compound & symmetry & functional & calculated smallest direct gap [eV] \\
\hline
MgCdSSe & P63mc & r2SCAN & 1.908 \\